Relaxed structures from a DFT study of interstitial Be at the As core of the 90° Shockley partial in GaAs (F-43m)

They can include metastable forms and reference structures, such as a clean host or a free molecule. Learned potentials proposed many of the starting structures, and made any amorphous part.

The defect in the dipole's cell (As288BeGa288, charge -2), relaxed in r2SCAN:
577
Lattice="19.6274 -19.6999 0.0151 21.968 19.6999 -0.0305 0 0 16.0337" pbc="T T T"
As 20.44 -16.828 0.028
Ga 22.726 -15.993 0.021
As 15.678 -13.545 0.015
As 22.625 -13.535 0.013
Ga 17.997 -12.719 0.016
As 10.981 -10.266 0.018
As 17.97 -10.256 0.01
Ga 20.289 -9.436 0.007
As 20.329 -6.976 0.006
Ga 29.519 -6.178 0.007
Ga 8.602 -6.124 0.018
Ga 15.7 -6.148 0.001
Ga 22.649 -6.147 0.001
As 8.513 -3.665 0.021
As 22.779 -3.688 0
As 29.58 -3.723 -0.002
Ga 3.835 -2.869 0.022
Ga 18.184 -2.873 0
As 18.514 -0.428 -0.004
As 35.448 2.804 0.006
As 21.122 2.867 -0.01
Ga 30.596 3.62 0.016
Ga 37.757 3.692 -0.001
Ga 16.628 3.756 -0.006
As 30.597 6.107 -0.006
As 16.701 6.19 -0.009
As 23.571 6.162 -0.011
Ga 32.941 6.941 -0.008
Ga 18.997 6.988 -0.01
Ga 25.901 6.979 -0.015
As 19.026 9.429 -0.011
As 25.944 9.439 -0.011
Ga 14.437 10.202 -0.006
Ga 21.323 10.26 -0.01
Ga 28.271 10.263 -0.008
As 14.422 12.63 0.01
As 21.297 12.709 -0.012
As 28.251 12.725 -0.012
Ga 23.596 13.539 -0.011
As 23.504 15.991 -0.013
Ga 18.881 16.79 -0.021
Ga 31.906 -3.015 0.128
As 3.504 -0.416 0.096
Ga 1.178 0.418 0.051
Ga 7.922 0.399 0.062
Ga 13.874 0.621 0.273
As 32.48 -0.625 0.547
Ga 11.637 0.613 1.309
As 34.743 -0.645 1.745
Ga 12.179 -6.062 1.945
As 12.241 -3.578 1.854
Ga 24.3 0.425 1.925
As 10.961 2.935 1.897
Ga 8.702 7.026 1.945
As 16.977 -16.836 2.029
Ga 19.279 -15.995 2.031
As 19.165 -13.541 2.02
As 26.046 -13.498 1.99
Ga 14.461 -12.766 2.019
Ga 21.471 -12.716 2.015
As 14.462 -10.279 2.012
As 21.441 -10.259 2.01
As 28.305 -10.242 1.986
Ga 30.61 -9.476 1.999
Ga 9.818 -9.407 2.027
Ga 16.794 -9.446 2.016
Ga 23.744 -9.422 2.007
As 16.837 -6.976 2.019
As 23.781 -6.97 2.005
As 30.604 -7.048 2.01
As 9.832 -6.911 2.017
Ga 19.173 -6.159 2.01
Ga 26.09 -6.149 1.999
As 5.041 -3.674 2.034
As 19.301 -3.698 2.013
As 26.2 -3.693 1.999
Ga 35.133 -3.061 1.976
Ga 21.64 -2.861 1.996
Ga 28.518 -2.893 2.015
Ga 14.68 -2.817 1.979
As 21.945 -0.412 1.978
As 28.853 -0.439 1.994
Ga 17.485 0.408 2.026
Ga 39.334 0.415 1.983
As 4.244 2.872 2.009
As 17.702 2.867 1.997
As 24.608 2.874 1.971
Ga 34.143 3.543 2
Ga 20.005 3.696 1.998
Ga 26.976 3.681 1.966
Ga 6.494 3.76 1.965
Ga 13.203 3.824 1.966
As 27.071 6.149 1.979
As 34.096 6.051 1.994
As 13.265 6.243 1.994
As 20.119 6.151 1.997
Ga 15.571 6.986 1.999
Ga 22.428 6.984 1.996
Ga 29.419 6.958 1.997
As 15.583 9.417 2.003
As 22.471 9.44 1.997
As 29.455 9.44 1.993
Ga 17.877 10.229 1.993
Ga 24.786 10.268 1.996
As 17.851 12.667 1.985
As 24.769 12.728 1.997
Ga 20.131 13.514 1.991
Ga 27.086 13.565 2
As 20.037 15.963 1.982
Ga 22.31 16.809 1.985
As 22.015 19.267 1.993
Ga 32.915 -6.332 2.054
As 32.895 -3.928 2.125
Ga 7.359 -2.795 2.07
As 15.199 -0.405 2.057
Ga 4.678 0.424 2.085
As 31.682 2.821 2.078
As 7.058 -0.339 2.212
Ga 31.151 0.423 2.282
As 11.751 -0.366 3.633
Ga 11.193 -2.757 3.914
As 38.165 -0.448 3.915
Ga 35.766 0.329 3.895
Ga 27.622 0.445 3.913
Ga 9.854 3.809 3.926
As 9.844 6.24 3.939
As 20.442 -16.83 4.031
Ga 22.731 -15.994 4.029
As 15.651 -13.586 4.022
As 22.621 -13.54 4.018
Ga 17.976 -12.745 4.023
Ga 24.912 -12.706 4.009
As 10.976 -10.291 4.027
As 17.958 -10.281 4.015
As 24.877 -10.255 4.007
Ga 20.278 -9.452 4.012
Ga 13.295 -9.414 4.009
Ga 27.174 -9.435 3.996
As 20.321 -6.993 4.008
As 27.189 -6.993 4.005
As 13.32 -6.919 3.985
Ga 22.635 -6.154 4.003
Ga 29.495 -6.214 4.015
Ga 15.674 -6.124 4.021
Ga 8.679 -6.014 4.028
As 29.545 -3.777 4.026
As 36.274 -3.812 3.997
As 15.771 -3.655 4.029
As 22.757 -3.699 3.997
As 8.709 -3.504 4.034
Ga 3.798 -2.88 4.026
Ga 18.151 -2.858 4.014
Ga 25.074 -2.865 3.991
As 3.462 -0.424 4.03
As 25.32 -0.41 3.957
Ga 1.139 0.413 4.021
Ga 14.047 0.394 4.045
Ga 20.842 0.414 4.015
As 35.374 2.767 3.998
As 14.276 2.869 3.953
As 21.135 2.865 3.997
As 28.087 2.869 3.996
As 7.574 3 3.994
Ga 37.714 3.648 3.998
Ga 16.571 3.683 3.997
Ga 23.467 3.698 3.987
As 16.675 6.138 4.003
As 30.558 6.132 4.025
As 23.586 6.16 3.993
Ga 32.923 6.906 4.008
Ga 12.134 7.027 3.996
Ga 18.976 6.961 4.002
Ga 25.917 6.985 3.991
As 19.01 9.412 4.003
As 12.13 9.451 3.997
As 25.967 9.455 3.994
Ga 14.444 10.195 4.017
Ga 21.308 10.248 4.001
Ga 28.298 10.297 3.999
As 14.433 12.613 4.039
As 21.278 12.701 4.002
As 28.311 12.78 3.996
Ga 16.708 13.455 3.994
Ga 23.578 13.529 3.998
As 23.472 15.982 3.996
Ga 18.88 16.799 3.977
Ga 31.826 -2.973 4.114
As 18.498 -0.413 4.071
Ga 30.489 3.665 4.063
As 32.141 -0.57 4.246
Ga 8.087 0.613 4.295
Ga 10.319 0.605 5.332
As 10.94 2.931 5.907
As 16.947 -16.854 6.031
Ga 19.257 -16.016 6.031
As 19.151 -13.557 6.027
As 26.044 -13.498 6.025
Ga 14.441 -12.796 6.024
Ga 21.459 -12.73 6.022
As 14.452 -10.303 6.007
As 21.426 -10.273 6.018
As 28.31 -10.247 5.995
Ga 16.786 -9.466 6.017
Ga 30.612 -9.46 6.012
Ga 9.815 -9.414 6.029
Ga 23.728 -9.436 6.007
As 16.837 -6.997 6.009
As 23.753 -6.986 6.01
As 30.614 -7.034 6.018
As 9.829 -6.919 6.029
Ga 19.171 -6.173 6.011
Ga 26.056 -6.169 6.005
Ga 12.174 -6.067 6.008
As 5.014 -3.705 6.018
As 19.3 -3.714 6.005
As 26.132 -3.722 6.008
As 12.229 -3.578 6.005
Ga 35.196 -3.033 6.038
Ga 21.637 -2.876 6.004
Ga 28.435 -2.93 6.011
Ga 7.318 -2.817 6.016
As 35.217 -0.608 6.045
As 28.498 -0.474 5.967
As 21.946 -0.427 6.008
Ga 24.259 0.432 5.99
Ga 39.242 0.386 5.988
As 31.6 2.697 6.05
As 4.237 2.876 6.02
As 17.682 2.859 6.007
As 24.585 2.877 6.004
Ga 34.092 3.464 6.032
Ga 13.229 3.721 5.968
Ga 20 3.68 6
Ga 26.937 3.701 6.006
Ga 6.498 3.761 6.021
As 34.075 5.999 6.009
As 20.117 6.139 6.003
As 13.254 6.17 5.984
As 27.057 6.162 6.007
Ga 8.707 7.015 5.958
Ga 15.553 6.965 6.009
Ga 22.429 6.97 6
Ga 29.403 6.973 6.029
As 15.575 9.404 6.025
As 22.469 9.428 6.001
As 29.448 9.449 6.013
Ga 17.869 10.23 6.009
Ga 24.783 10.253 6
As 17.84 12.673 6.015
As 24.758 12.711 5.998
Ga 20.12 13.528 6.004
Ga 27.073 13.541 5.995
As 20.019 15.982 6.003
Ga 22.298 16.82 6
As 21.988 19.278 5.993
Ga 32.919 -6.275 6.051
As 32.923 -3.861 6.085
Ga 14.636 -2.789 6.056
As 6.769 -0.405 6.095
Ga 30.755 0.27 6.117
Ga 4.492 0.413 6.06
Ga 17.307 0.414 6.07
As 14.916 -0.337 6.197
Be 33.162 -0.284 6.223
As 10.209 -0.391 7.635
Ga 10.82 -2.781 7.912
Ga 9.87 3.78 7.925
As 20.431 -16.835 8.036
Ga 22.718 -16.002 8.032
As 15.655 -13.572 8.032
As 22.618 -13.545 8.026
Ga 17.977 -12.736 8.03
Ga 24.898 -12.681 8.016
As 10.972 -10.295 8.032
As 17.954 -10.273 8.026
As 24.868 -10.241 8.013
Ga 13.301 -9.448 8.012
Ga 20.274 -9.449 8.022
Ga 27.17 -9.439 7.998
As 13.348 -6.968 7.989
As 20.309 -6.99 8.022
As 27.179 -7.001 8.004
Ga 15.694 -6.158 8.016
Ga 22.625 -6.161 8.017
Ga 29.48 -6.22 8.012
Ga 8.601 -6.126 8.033
As 29.522 -3.79 8.005
As 8.513 -3.667 8.035
As 15.823 -3.699 8.011
As 22.734 -3.705 8.02
Ga 3.826 -2.869 8.033
Ga 18.18 -2.88 8.016
Ga 25.048 -2.869 8.014
As 18.512 -0.435 8.015
As 25.284 -0.415 8.029
Ga 1.143 0.408 8.048
Ga 20.83 0.413 8.003
Ga 27.591 0.428 8.014
As 35.406 2.746 8.024
As 7.63 2.881 8
As 21.122 2.862 8.012
As 28.074 2.853 8.017
As 14.352 3.002 8.005
Ga 23.452 3.699 8.015
Ga 37.712 3.663 8.007
Ga 16.634 3.75 8.013
As 30.561 6.096 8.032
As 9.839 6.215 7.958
As 16.706 6.185 8.014
As 23.572 6.156 8.012
Ga 32.917 6.9 8.012
Ga 12.136 6.996 7.984
Ga 19.001 6.987 8.009
Ga 25.901 6.976 8.017
As 12.133 9.427 7.99
As 19.026 9.432 8.012
As 25.943 9.436 8.012
Ga 14.431 10.224 8.026
Ga 21.322 10.261 8.006
Ga 28.27 10.257 8.021
As 21.291 12.713 8.004
As 28.251 12.721 8.009
Ga 16.699 13.473 8.033
Ga 23.591 13.54 8.003
As 23.494 15.993 7.999
Ga 18.872 16.801 8.024
As 36.258 -3.798 8.081
Ga 31.796 -2.978 8.059
As 31.987 -0.566 8.057
As 3.481 -0.417 8.099
As 38.267 -0.442 8.065
Ga 7.921 0.398 8.074
Ga 30.488 3.609 8.051
As 14.411 12.658 8.056
Ga 35.916 0.299 8.195
Ga 13.881 0.619 8.287
Ga 11.64 0.613 9.322
As 12.241 -3.58 9.869
As 10.963 2.935 9.912
As 16.975 -16.838 10.038
Ga 19.273 -15.998 10.038
As 19.164 -13.543 10.031
As 26.047 -13.5 10.004
Ga 14.458 -12.77 10.038
Ga 21.468 -12.721 10.027
As 14.459 -10.283 10.026
As 21.434 -10.265 10.023
As 28.31 -10.243 9.998
Ga 30.621 -9.48 10.006
Ga 9.816 -9.413 10.04
Ga 16.791 -9.449 10.033
Ga 23.735 -9.432 10.021
As 30.615 -7.056 10.003
As 16.832 -6.979 10.037
As 23.763 -6.981 10.019
As 9.831 -6.915 10.03
Ga 19.167 -6.164 10.03
Ga 26.07 -6.168 10.01
Ga 12.178 -6.066 9.958
As 5.04 -3.671 10.045
As 19.288 -3.704 10.038
As 26.159 -3.714 10.007
Ga 21.622 -2.868 10.028
Ga 28.468 -2.918 10.003
Ga 14.68 -2.819 9.996
As 28.745 -0.463 9.95
As 21.882 -0.415 10.042
Ga 17.487 0.403 10.049
Ga 24.204 0.433 10.03
Ga 39.369 0.414 10.037
As 4.241 2.871 10.021
As 17.703 2.861 10.017
As 24.589 2.874 10.025
Ga 34.174 3.523 10.031
Ga 20.006 3.691 10.021
Ga 26.96 3.688 10.037
Ga 6.493 3.758 9.978
Ga 13.204 3.826 9.982
As 34.094 6.038 10.014
As 20.121 6.146 10.014
As 13.264 6.245 10.01
As 27.063 6.151 10.025
Ga 29.42 6.936 10.049
Ga 8.704 7.026 9.959
Ga 15.569 6.991 10.017
Ga 22.429 6.983 10.016
As 15.582 9.425 10.024
As 22.473 9.44 10.013
As 29.456 9.425 10.025
Ga 17.877 10.233 10.02
Ga 24.786 10.271 10.015
As 17.853 12.671 10.027
As 24.769 12.73 10.011
Ga 20.133 13.519 10.013
Ga 27.086 13.568 10.016
As 20.042 15.965 10.013
Ga 22.314 16.808 10.008
As 22.041 19.267 10.024
Ga 32.887 -6.2 10.067
As 32.869 -3.763 10.108
Ga 7.358 -2.794 10.082
Ga 35.13 -2.849 10.056
As 34.614 -0.482 10.077
As 15.199 -0.406 10.076
Ga 4.673 0.424 10.088
As 31.704 2.766 10.062
As 7.054 -0.338 10.221
Ga 31.085 0.372 10.165
As 11.749 -0.366 11.646
Ga 11.193 -2.758 11.929
Ga 27.668 0.38 11.939
Ga 35.937 0.353 11.885
Ga 9.854 3.811 11.941
As 20.441 -16.828 12.044
Ga 22.73 -15.996 12.042
As 15.683 -13.549 12.037
As 22.618 -13.544 12.032
Ga 17.998 -12.723 12.035
Ga 24.908 -12.716 12.023
As 10.978 -10.281 12.04
As 17.971 -10.264 12.032
As 24.867 -10.27 12.022
Ga 27.162 -9.464 12.008
Ga 13.3 -9.405 12.022
Ga 20.288 -9.443 12.029
As 20.326 -6.986 12.027
As 27.164 -7.032 12.013
As 13.321 -6.913 12
Ga 29.474 -6.309 12.007
Ga 22.64 -6.153 12.023
Ga 15.675 -6.12 12.039
Ga 8.679 -6.013 12.041
As 29.48 -3.898 11.99
As 36.262 -3.763 12.024
As 15.768 -3.653 12.05
As 22.759 -3.699 12.022
As 8.709 -3.503 12.048
Ga 3.807 -2.878 12.041
Ga 18.148 -2.858 12.041
Ga 25.076 -2.871 12.012
As 3.486 -0.421 12.047
As 25.344 -0.42 12.006
As 38.272 -0.435 12.025
Ga 1.175 0.42 12.039
As 28.138 2.818 12.029
As 35.453 2.808 12.025
As 14.273 2.87 11.97
As 21.128 2.867 12.028
As 7.573 3.002 12.009
Ga 16.568 3.68 12.013
Ga 23.457 3.708 12.026
Ga 37.754 3.69 12.008
As 16.675 6.134 12.016
As 9.845 6.244 11.955
As 23.581 6.168 12.02
Ga 32.938 6.92 12.018
Ga 12.135 7.033 12.012
Ga 18.976 6.955 12.017
Ga 25.912 6.996 12.022
As 19.016 9.403 12.017
As 12.13 9.46 12.014
As 25.966 9.463 12.017
Ga 14.436 10.233 12.022
Ga 21.311 10.246 12.017
Ga 28.3 10.3 12.018
As 14.419 12.665 12.031
As 21.288 12.698 12.016
As 28.311 12.783 12.012
Ga 16.7 13.499 12.021
Ga 23.585 13.53 12.014
As 23.484 15.982 12.013
Ga 18.888 16.808 12.013
Ga 31.708 -3.021 12.141
As 18.48 -0.412 12.108
Ga 14.043 0.394 12.061
Ga 20.817 0.417 12.073
Ga 30.579 3.563 12.091
As 30.593 6.067 12.061
Ga 8.084 0.615 12.307
As 31.233 -0.616 12.592
Ga 10.317 0.605 13.346
As 28.949 -0.594 13.773
As 34.916 -0.463 13.92
As 10.937 2.932 13.923
As 19.166 -13.541 14.044
As 26.044 -13.496 14.042
Ga 14.506 -12.716 14.037
Ga 21.471 -12.721 14.04
As 21.436 -10.264 14.036
As 14.484 -10.245 14.024
As 28.312 -10.245 14.013
Ga 30.614 -9.459 14.036
Ga 9.817 -9.407 14.042
Ga 16.814 -9.432 14.034
Ga 23.737 -9.433 14.025
As 16.854 -6.971 14.028
As 23.766 -6.983 14.027
As 30.614 -7.031 14.037
As 9.829 -6.913 14.044
Ga 19.187 -6.156 14.032
Ga 26.074 -6.18 14.021
Ga 12.174 -6.064 14.024
As 5.019 -3.701 14.035
As 19.316 -3.701 14.028
As 26.157 -3.733 14.019
As 12.226 -3.575 14.022
Ga 28.468 -2.989 13.98
Ga 21.654 -2.865 14.03
Ga 35.12 -2.928 14.009
Ga 7.322 -2.816 14.034
As 21.98 -0.418 14.042
Ga 24.31 0.43 14.029
Ga 39.362 0.418 14.015
As 4.235 2.879 14.038
As 17.674 2.86 14.026
As 24.61 2.88 14.023
Ga 13.225 3.724 13.984
Ga 19.99 3.685 14.022
Ga 26.974 3.69 14.005
Ga 34.259 3.663 14.033
Ga 6.497 3.762 14.039
As 20.112 6.141 14.021
As 34.156 6.133 14.024
As 13.251 6.174 14.002
As 27.07 6.156 14.02
Ga 8.708 7.016 13.977
Ga 15.55 6.968 14.015
Ga 22.421 6.978 14.019
Ga 29.42 6.961 14.032
As 15.574 9.408 14.019
As 22.469 9.433 14.019
As 29.454 9.442 14.023
Ga 17.872 10.221 14.016
Ga 24.782 10.261 14.018
As 17.853 12.662 14.009
As 24.762 12.716 14.016
Ga 20.133 13.52 14.018
Ga 27.076 13.547 14.011
As 20.044 15.971 14.014
Ga 22.32 16.819 14.02
As 22.066 19.283 14.029
As 16.976 -16.832 14.052
Ga 19.278 -15.999 14.052
Ga 32.916 -6.264 14.06
As 32.893 -3.835 14.094
Ga 14.631 -2.788 14.076
As 6.776 -0.403 14.114
Ga 4.502 0.417 14.083
Ga 17.289 0.416 14.097
As 31.924 2.796 14.106
As 14.903 -0.335 14.218
Ga 32.646 0.404 14.308
As 10.209 -0.39 15.653
Ga 10.82 -2.779 15.931
Ga 27.94 0.413 15.939
Ga 35.964 0.36 15.929
Ga 9.868 3.78 15.944
Ga 24.906 -12.67 16.035
As 24.881 -10.226 16.032
Ga 13.313 -9.429 16.033
Ga 27.186 -9.419 16.017
As 13.353 -6.954 16.008
As 27.211 -6.973 16.027
As 36.263 -3.805 15.996
As 15.826 -3.691 16.029
Ga 25.108 -2.854 16.025
As 25.522 -0.414 15.968
As 38.275 -0.445 16.011
Ga 20.833 0.417 16.014
As 7.628 2.882 16.019
As 28.183 2.862 15.985
As 14.348 3.003 16.022
Ga 23.453 3.707 16.015
As 9.837 6.215 15.977
Ga 12.133 6.998 16.005
As 12.13 9.43 16.016
Ga 16.706 13.459 16.006
